* Ag8Ge (I4/mmm), in the Pd8Ge lattice: HSE12 density of states N(E) averaged over approximately EF ± 0.2 eV 0.174 states/eV per atom